Compound  Space group  Functional  Remark  Mixing energy relative to Mg₂SiO₄ and Mg₂SnO₄ in the Fd-3m structure [meV atom⁻¹]
cubic Mg₄SnSiO₈  F-43m  HSE  doubtful: it includes the strain energy of another functional's geometry  31.18